First-principles data

crystal & symmetry & system & functional & electron work function [eV] \\
\hline
LaAuZn2 & Cmcm & (001) surface, 10.1 Å film & HSE & 3.8 \\
SrCuGaN(100) surface & P4/nmm & 11.2 Å film & rev-vdW-DF2 & 2.9 \\
TiNbMoCo & Imm2 & (010) surface, 4.3 Å film & GGA-PBEsol & 4.0 \\
PdCu2Al(110) surface & F-43m & 8.3 Å film & vdW-DF-cx & 4.8 \\